Computed values

Formula; System; Theory; Remark; Theoretical change in the band gap (undoped host with as many electrons in jellium) [eV]; Rise of the absorption edge (undoped host with as many electrons in jellium) [eV]; Optical effective mass (undoped host with as many electrons in jellium) [m_e]; Unscreened plasma energy (undoped host with as many electrons in jellium) [eV]
heavily fluorine-doped ZnO (P63mc, 2.78% of the oxygen replaced, 1.2×10²¹ dopant atoms/cm³); non-SOC calculation, ordered array of neutral impurities, host at its undoped r2SCAN lattice constants; HSE06 on r2SCAN geometries; this method missed its lab check; -0.136; 1.223; 0.437; 1.93